AgMg2AlS4(001) (space group No. 121), top layer a half layer of Mg, then 2 S, from the bulk band edges
functional: HSE06 hybrid DFT
electron affinity (EA): 4.2 eV

HP3-SiS2, Co on the Si site
functional: r2SCAN with HSE06 band edges
ZPL position for hole capture by a center of charge -2: 2.65 eV
reorganisation energy λ for hole capture by a centre of charge -2: 0.28 eV
mean phonon energy Eph for capture of a hole by the -2 charge state: 57 meV
lower limit of the Huang-Rhys parameter for hole capture at q = -2: 5.0
classical activation energy for non-radiative capture of a hole by the defect with charge -2: 4.93 eV
photoluminescence peak energy for radiative recombination of a valence-band hole with the defect in charge state -2: 2.37 eV

FeCoP(001) (space group No. 62), top layer Fe, then P
functional: r2SCAN meta-GGA
half the trace of the surface stress tensor (tensile positive): 1.7 N/m

Ba4HfRu3O12(10-11) (space group No. 166), top layer a half layer of Hf, then Ba
functional: r2SCAN meta-GGA
Ru magnetic moment (topmost sites, within atomic spheres): 1.08 μB

C6H5K2NaO7 (space group No. 2), H vacancy, on the 2i (0.28, 0.7, 0.89) site
functional: r2SCAN+rVV10 with HSE06 band edges
remark: further charges may be stable
no. of unpaired electrons for defect charge +1: 0.00
no. of unpaired electrons for defect charge 0: 1
no. of unpaired electrons for defect charge -1: 0.00

Ca2Zn2Bi3 (space group No. 12)
functional: r2SCAN+rVV10
cell volume per atom: 28 Å3/atom

In3VO6(10-11) (space group No. 148), top layer O, then In
functional: r2SCAN meta-GGA
vacuum work function: 4.2 eV

6H-perovskite Ba3MgSb2O9, Si on the Sb site
functional: r2SCAN with HSE06 band edges
remark: further charges may be stable
ZPL of the conduction-band-to-defect transition (initial charge state 0): 2.94 eV
reorganisation energy λ for electron capture by a centre of charge 0: 1.35 eV
mean energy of the phonons coupled to electron capture by a center of charge 0: 62 meV
classical barrier for nonradiative electron capture in the 0 charge state: 0.47 eV
free-to-bound emission peak (radiative electron capture, initial q = 0): 1.59 eV
photoluminescence linewidth at 300 K for recombination of a conduction-band electron with the defect in charge state 0: 0.75 eV

Ti2.5Sc2.5Ge4 (space group Pnma), random alloy
functional: r2SCAN meta-GGA
average magnitude of the local Ti spin moment (atomic spheres): 0.27 μB
average magnitude of the local Sc spin moment (atomic spheres): 0.06 μB

Ba2SrWO6 (space group No. 148)
functional: r2SCAN meta-GGA
closest W–O contact distance: 1.93 Å
closest Sr–O contact distance: 2.43 Å
closest Ba–O contact distance: 2.70 Å

Cr4AlB6(010) (space group No. 65), top layer Cr, then B
functional: r2SCAN meta-GGA
vacuum work function: 4.1 eV

Ca6Al2O(20-1) (space group No. 12), top layer 2 Ca, then Al
functional: r2SCAN meta-GGA
half the trace of the surface stress tensor (tensile positive): 0.2 N/m